Computed values

1. gas-phase dissociation iPr-fmd⁺ (rearranged) → CH3CHNCHNCH(CH3)2 + CH3⁺, parent molecule: the neutral radical of the N,N'-diisopropylformamidinato ligand: ωB97M-V//ωB97X-D3(BJ) (remark: not checked against measurements) E_diss at 0 K 5.23 eV
2. gas-phase dissociation Si(iBu)Cl2⁺ → Si(iBu)Cl + Cl⁺: ωB97M-V//ωB97X-D3(BJ) (remark: not checked against measurements) E_diss at 0 K 9.48 eV
3. the gas-phase dissociation MgCl(SH)⁻ → MgCl + SH⁻: ωB97M-V//ωB97X-D3(BJ) (remark: not checked against measurements) E_diss at 0 K 2.20 eV
4. gas-phase dissociation PdMe⁻ → Pd⁻ + CH3: ωB97M-V//ωB97X-D3(BJ) (remark: not checked against measurements) E_diss at 0 K 2.38 eV
5. gas-phase dissociation dmae⁺ (rearranged) → (CH3)2NCH2CH2 + O⁺, parent molecule: 2-dimethylaminoethoxyl radical: ωB97M-V//ωB97X-D3(BJ) (remark: not checked against measurements; unsure, as CCSD(T) disagrees) E_diss at 0 K 12.99 eV
6. bond cleavage in isolated B(SiH₃)₂⁻ giving B(SiH₃) + SiH₃⁻: ωB97M-V//ωB97X-D3(BJ) (remark: not checked against measurements; a structure keeps a stray imaginary mode) E_diss at 0 K 3.48 eV
7. gas-phase dissociation AcOMe⁻ (in loosely held pieces) → CH3OC(O)CH2⁻ + H, parent molecule: methyl acetate: ωB97M-V//ωB97X-D3(BJ) (remark: not checked against measurements; the ion is at best metastable) E_diss at 0 K 2.17 eV
8. gas-phase dissociation AlCl3(thf)⁻ (in loosely held pieces) → AlCl2(thf)⁻ (as loosely held pieces) + Cl, thf: tetrahydrofuran: ωB97M-V//ωB97X-D3(BJ) (remark: not checked against measurements; the ion is at best metastable; a dipole-bound anion wouldn't show in this basis) E_diss at 0 K 3.82 eV
9. gas-phase dissociation ZrCl2(OEt)⁺ → ZrCl(OEt)⁺ + Cl: ωB97M-V//ωB97X-D3(BJ) (remark: not checked against measurements) E_diss at 0 K 4.66 eV
10. formation of O⁺ and PbO by cleavage of the rearranged molecular ion PbO₂⁺ in the gas phase: ωB97M-V//ωB97X-D3(BJ) (remark: not checked against measurements; unsure, as CCSD(T) disagrees) E_diss at 0 K 8.29 eV
11. fragmentation of gas-phase YCl₃(PH₃)⁺ to PH₃⁺ and neutral YCl₃: ωB97M-V//ωB97X-D3(BJ) (remark: not checked against measurements) E_diss at 0 K 0.89 eV
12. the gas-phase dissociation PH3⁺ → PH2 + H⁺: ωB97M-V//ωB97X-D3(BJ) (remark: not checked against measurements) E_diss at 0 K 7.11 eV
13. SiClI⁻(g) → SiCl(g) + I⁻(g): ωB97M-V//ωB97X-D3(BJ) (remark: not checked against measurements) E_diss at 0 K 1.42 eV
14. the gas-phase dissociation SnH3(NMe2)⁻ → SnH3 + NMe2⁻: ωB97M-V//ωB97X-D3(BJ) (remark: not checked against measurements; the ion is at best metastable) E_diss at 0 K 1.84 eV
15. gas-phase dissociation Te(iPr)Cl⁺ → TeCl + iPr⁺: ωB97M-V//ωB97X-D3(BJ) (remark: not checked against measurements) E_diss at 0 K 1.23 eV
16. gas-phase dissociation YMeCl2⁻ → YCl2⁻ + CH3: ωB97M-V//ωB97X-D3(BJ) (remark: not checked against measurements) E_diss at 0 K 2.51 eV